Simulation summary

amorphous SiO2 with 4.1 OH per nm², band of the O-H stretch of weakly hydrogen-bonded OH bonded to Hf and Si (one mode per cell) at the reacting site after the step O-H* + O-Hf(OH)3* → (O)2Hf(OH)2* + H2O (earlier: HfCl4 binds at O-H and loses Cl as HCl, then H2O replaces the grafted group's Cl with OH, releasing HCl (three times)), 1.5 nm² cell
functional: r²SCAN+rVV10
remark: such values missed their lab check in r2SCAN+rVV10; one small patch, and a learned potential made the glass; the product may have lower forms; rough for a hydrogen-bonded group
band position with Morse anharmonic correction: 3503 cm^-1

amorphous InZnO_x (In/Zn = 1/5), Zn atom (bonded to 4 O at 1.93 to 2.28 Å), defect-free, quenched sample 4
functional: HSE06 on r²SCAN geometries
remark: such values missed their lab check; a learned potential made the glass
⁶⁷Zn quadrupole coupling constant (C_Q): 25.7 MHz

polar Pca2₁ HfO2 containing Y on 12.5% of cation sites together with compensating O-site vacancies on 3.12% of O sites, clamped to the polar phase's (001) plane at +2% biaxial strain, in its own lowest orientation, one quasi-random Hf28Y4O62 cell
functional: r²SCAN+rVV10
effective coordination number (ECN) of Y: 6.7
mean bond length at Y sites: 2.300 Å
effective coordination number (ECN) of Hf: 6.4
mean bond length at Hf sites: 2.130 Å
effective coordination number (ECN) of O: 3.3
mean bond length at O sites: 2.143 Å

amorphous In-Ga oxide (In:Ga = 2:1), O atom (bonded to 3 In and 1 Ga at 1.89 to 2.32 Å), defect-free, quenched sample 3
functional: r²SCAN
remark: such values missed their lab check; a learned potential made the glass
nuclear quadrupole coupling constant C_Q of ¹⁷O: 2.55 MHz
asymmetry parameter of the nuclear quadrupole interaction: 0.34

single Sb adatom on θ-TaN(0001), with a full layer of NH in the places of the next N
functional: transition-state theory on rev-vdW-DF2
remark: the same calculation in r2SCAN+rVV10 missed its lab check on barriers; an idealized termination
k_hop per path along the easiest direction (T = 25 °C): 1.3e+06 s⁻¹
k_hop per path along the easiest direction (T = 100 °C): 2.3e+07 s⁻¹
k_hop per path along the easiest direction (T = 250 °C): 5.9e+08 s⁻¹
k_hop per path along the easiest direction (T = 400 °C): 3.6e+09 s⁻¹

Ti diffusion along the Σ11 (113)[1-10] symmetric tilt grain boundary in bcc Mo
functional: RPBE
remark: the same calculation in r2SCAN missed its lab check
migration activation energy Em of interstitial(cy) Ti parallel to [1-10]: 1.34 eV
migration activation energy Em of interstitial(cy) Ti parallel to [33-2]: 1.57 eV

Ho-doped antipolar orthorhombic Pbca HfO2 with 18.8% Ho on the cation sites and 4.69% charge-compensating O vacancies on the O sites, stress-free, one quasi-random Hf26Ho6O61 cell
functional: r²SCAN
remark: not checked against measurements; a more distorted form of the stress-free antipolar phase is lower; 4f levels left out
calculated energy gap (counting any defect levels): 4.51 eV

P42/nmc tetragonal Hf0.5Zr0.5O2, Tm on 6.25% of cation sites, compensating O vacancies on 1.56% of O sites, stress-free, one quasi-random Hf15Zr15Tm2O63 cell
functional: r²SCAN
remark: the same calculation in r2SCAN+rVV10 missed its lab check
mean static dielectric constant at fixed strain: 58.9
minimum principal static dielectric constant (clamped, constant strain): 20.2
middle eigenvalue of the static dielectric tensor at fixed strain: 65.9
highest principal static k value at fixed strain: 90.6

2H-aluminum nitride, Ga–N defect pair (Ga_Al–N_i), charge +1, Cs symmetry, local vibrational mode: the only one, mainly a stretch of N-N
functional: HSE06 at r²SCAN's lattice
harmonic frequency ω: 1590 cm^-1

amorphous GaZnO_x (Ga/Zn = 2/1), Zn atom (bonded to 6 O; 3.59 Å from the defect) at interstitial H (charge -1; as a hydroxyl; nearest metals Ga at 2.4 Å, Ga at 2.6 Å, Ga at 2.8 Å, Ga at 2.9 Å and Ga at 3.1 Å)
functional: r²SCAN
remark: not checked against measurements; a learned potential made the glass; metals trap two of the electrons; without the cell's charged background, about 0.2 eV higher per unit of positive charge; with the core hole its sign may differ
Zn 1s binding energy shift without final-state effects, relative to the Zn average in the defect-free film: -0.21 eV
defect-induced initial-state shift in the Zn 1s binding energy of the same atom: 0.14 eV

diamond-cubic germanium (Fd-3m, no. 227), S-vacancy complex (SGe–VGe), at the measured lattice, charge -1, spin 1/2, about Cs symmetry
functional: DD-PBE0 on HSE06 geometries
remark: probably depends on the cell's size; sensitive to the k-mesh
total germanium spin population: 0.99 electrons
total sulfur spin population: 0.01 electrons

HfO2 (Pca21), La on Hf's site, charge +2, spin 3/2, about C1 symmetry, nucleus: O with 1 O at 2.08 Å, 2 Hf at 2.09 to 2.11 Å and 1 La at 2.31 Å, 5.19 Å from the atom with the most spin
functional: r²SCAN on HSE06 geometries
remark: a lower, rearranged state exists; the ground state is unsure; the defect's images may have set the spin's place; the electron may be partly the host's own
oxygen-17 quadrupole coupling constant (QCC): -7.95 MHz
integrated spin magnetization in the atom's Voronoi volume: 0.489 electrons

substitutional C on the O site near the amorphous Al2O3/bixbyite In2O3(001) interface, 0.4 Å into the amorphous Al2O3 from interface 1
functional: HISS
remark: one site in one model; the defect moves or rebonds away from this site; includes a wider rearrangement of the stack; the same calculation in HSE06 missed its lab check
ε(+6/+4) above EV of bixbyite In2O3: 2.18 eV

the reaction CHCN* → CH* + CN* on Ni/Si-terminated NiSi(010) (axes b < a < c)
functional: RPBE//rev-vdW-DF2
activation energy from the adsorbed reactant: 1.08 eV

non-crystalline In–Ga–Zn oxide with [In]:[Ga]:[Zn] = 1:1:2, O atom (neighbours Zn at 1.93 Å (which has 4 O), Zn at 1.96 Å (4 O), In at 2.03 Å (5 O); 3.91 Å from the defect) at an O vacancy holding one H (charge +1; as H on metal; the missing O was bonded to 1 In and 2 Zn; nearest metals Zn at 1.9 Å, Zn at 1.9 Å, In at 2.8 Å, Ga at 3.2 Å and Ga at 3.4 Å)
functional: r²SCAN
remark: not checked against measurements; a learned potential made the glass; without the cell's charged background, about 0.2 eV higher per unit of positive charge; with the core hole its sign may differ
O 1s binding energy shift without final-state effects, relative to the O average in the defect-free film: 0.02 eV
defect-induced initial-state shift in the O 1s binding energy of the same atom: 0.27 eV

interstitial H near the GeO2/Ge(001) interface, 2.5 Å into the Ge from interface 2, bonded to 1 O at charge +1, bonded to 1 Ge at charge -1
functional: HSE06
remark: one site in one model; includes a wider rearrangement of the stack; not converged with the cell's size; its depth differs with its charge; this method missed its lab check
effective correlation energy U for defect charge q = 0: -0.37 eV

a Ga vacancy near the interface of HfO2 on GaN(0001), 1.6 Å into the GaN from interface 2, the N face, (000-1), of GaN against HfO2, at a site bonded to 4 N
functional: r²SCAN
remark: one site in one model; includes a wider rearrangement of the stack; not converged with the cell's size; the same calculation in HSE06 missed its lab check
+2/+1 trap level above the GaN valence band edge: 0.95 eV
+1/0 trap level above the GaN valence band edge: 1.34 eV
0/-1 trap level above the GaN valence band edge: 1.84 eV
-1/-3 trap level above the GaN valence band edge: 1.76 eV

clean Cu2O(111) slab, Mo atom (bonded to 6 C, and to 2 Cu of the surface) of intact adsorbed Mo(CO)6, coverage 0.81 per nm²
functional: r²SCAN ΔSCF on r²SCAN+rVV10 geometries
remark: not checked against measurements; another termination may be more stable; the surface is metastable, as it has a lower form; partly dissociated, with a bond stretched by over 18%; includes a rearrangement of the slab; a bond of the surface opens; less sure for a transition metal in a compound
initial-state part of the Mo 3d5/2 shift (relative to Mo bonded to 6 C in gaseous hexacarbonylmolybdenum): 0.73 eV

alpha-aluminum oxide, La–O defect pair (La_Al–O_i), charge +1, spin 1/2, about C1 symmetry, nucleus: O with 3 Al at 1.84 to 1.95 Å and 1 La at 2.52 Å, 3.34 Å from the atom with the most spin
functional: PBEsol on HSE06 geometries
isotropic ¹⁷O HFCC: -13.8 MHz
¹⁷O anisotropic HFCC A_aniso (A∥ = A_iso + 2A_aniso): -13.2 MHz
oxygen-17 quadrupole coupling constant (QCC): 2.13 MHz
integrated spin magnetization in the atom's Voronoi volume: 0.082 electrons

trinickel silicide (Pm-3m, no. 221), vacancy-mediated Au diffusion, on Ni's site, paired with a vacancy of Ni
functional: r²SCAN
remark: this method missed its lab check; an upper bound
activation energy for diffusion with a frozen-in vacancy concentration: 0.93 eV

amorphous In2O3, In atom (neighbours O at 2.12, 2.14, 2.18, 2.21, 2.22 and 2.29 Å; nearest metal In at 3.00 Å; 4.63 Å from the defect) at an O vacancy with one H 3.3 Å away (charge 0; as H on metal; the missing O was bonded to 3 In; the metals nearest to the vacant site are In at 1.6 Å, In at 2.1 Å, In at 2.4 Å, In at 3.1 Å and In at 3.8 Å)
functional: LAK on r²SCAN geometries
remark: not checked against measurements; a learned potential made the glass; the isotropic part lacks core polarization; this form is never the stable one in HSE06
isotropic part of the ¹¹⁵In hyperfine tensor: 83.0 MHz
A_min(¹¹⁵In) (hyperfine principal value of smallest magnitude): 78.0 MHz
second-strongest principal hyperfine coupling to the indium-115 nucleus: 78.0 MHz
A_max(¹¹⁵In) (hyperfine principal value of largest magnitude): 93.0 MHz

gaseous Fe(acac)2, name: bis(acetylacetonato)iron
functional: G0W0@ωB97X-D3(BJ)//ωB97X-D3(BJ)
remark: not checked against measurements
EB of occupied level 25 (numbered from the HOMO, degenerate levels grouped): 14.5 eV
EB of occupied level 26 (numbered from the HOMO, degenerate levels grouped): 14.9 eV
EB of occupied level 27 (numbered from the HOMO, degenerate levels grouped): 15.0 eV
EB of occupied level 28 (numbered from the HOMO, degenerate levels grouped): 15.2 eV
EB of occupied level 29 (numbered from the HOMO, degenerate levels grouped): 16.1 eV
EB of occupied level 30 (numbered from the HOMO, degenerate levels grouped): 16.2 eV

amorphous In-Zn oxide (In:Zn = 5:1), O atom (bonded to 3 In; 2.88 Å from the defect) at interstitial H (charge +1; as a hydroxyl; nearest metals In at 2.5 Å, In at 2.6 Å, In at 2.7 Å, In at 2.8 Å and Zn at 2.9 Å)
functional: r²SCAN
remark: such values missed their lab check; a learned potential made the glass
nuclear quadrupole coupling constant C_Q of ¹⁷O: 5.02 MHz
asymmetry parameter of the nuclear quadrupole interaction: 0.34

beta-gallium(III) oxide (C2/m, no. 12), As on the Ga site (AsGa), charge +1, spin 1/2, on the Ga site with 4 O at a mean 1.84 Å, about Cs symmetry, nucleus: Ga with 4 O at 1.83 to 1.86 Å, 5.89 Å from the atom with the most spin
functional: DD-PBE0 on HSE06 geometries
remark: this charge is never the stable one
CQ(⁶⁹Ga): 14.3 MHz
integrated spin magnetization in the atom's Voronoi volume: 0.002 electrons

gas-phase dissociative attachment (e + Y(OAc)3 → OAc + Y(OAc)2⁻)
functional: B2GP-PLYP-D3(BJ)//ωB97X-D3(BJ)
remark: not checked against measurements
thermochemical threshold at 0 K: 5.73 eV

the aqueous cleavage of the Ge-O bond of Ge(OH)3-OGe(OH)3 (a cluster model of GeO2) by HF2⁻, 4 further explicit waters, etchant at 1 mol/L, associative path
functional: LC-ωPBE-D3(BJ)/SMD//B3LYP-D4
remark: this method missed its lab check
ΔG‡ at 25 °C (maximum rise in G from the reactants or any prior minimum): 26.8 kJ mol⁻¹
log10 of the pseudo-first-order Eyring rate constant per bond in s⁻¹ at 25 °C and 1 mol/L etchant: 8.1

Ti2AlN (P63/mmc), La migration by the vacancy mechanism, on Al's site, paired with a vacancy of Al
functional: optB86b-vdW on r²SCAN geometries
remark: not checked against measurements; activation energies built on it missed their lab check
in-plane migration barrier, (001) plane: 1.13 eV
highest saddle-point energy for solute jumps, relative to the most stable solute–vacancy pair: 1.13 eV

gaseous RhCl4F2
functional: ωB97X-D3(BJ)
remark: a species has a lower, rearranged form
electric dipole magnitude: 0.00 D

a single Al adatom on Cu(110) under 1.5% of biaxial tension
functional: r²SCAN+rVV10
remark: this method missed its lab check on metal adatoms
Eb of the adatom relative to the free atom (negative = bound): -4.088 eV

zinc-blende GaAs (F-43m), Ga on As's site next to Si on As's site, charge +1, spin 1, about Cs symmetry, nucleus: Ga with 3 As at 2.43 to 2.46 Å and 1 Ga at 2.58 Å, 2.58 Å from the atom with the most spin
functional: PBEsol on HSE06 geometries
remark: the ground state is unsure; a mean over unlike nuclei or directions; not a gapped ground state in this method
integrated spin magnetization in the atom's Voronoi volume: 0.115 electrons

polar Pca2₁ Hf0.5Zr0.5O2 with cation-site fractions of 12.5% Sc and 6.25% W, stress-free, one quasi-random Hf13Zr13Sc4W2O64 cell, lowest unconstrained path found for polarization reversal in 32 formula units
functional: HSE06 on r²SCAN+rVV10 geometries
remark: not checked against measurements
polarization switching barrier: 20.4 meV per formula unit

amorphous InGaO_x (In/Ga = 1/5), O atom (of a hydroxyl; neighbours Ga at 2.19 Å (which has 6 O), In at 2.25 Å (5 O), In at 2.31 Å (6 O); H at 0.971 Å; 0.97 Å from the defect) at interstitial H (charge +1; as a hydroxyl; nearest metals Ga at 2.5 Å, In at 2.6 Å, Ga at 2.6 Å, In at 2.6 Å and Ga at 2.7 Å)
functional: LAK on r²SCAN geometries
remark: such values missed their lab check; a learned potential made the glass
nuclear quadrupole coupling constant C_Q of ¹⁷O: -6.55 MHz
asymmetry parameter of the nuclear quadrupole interaction: 0.34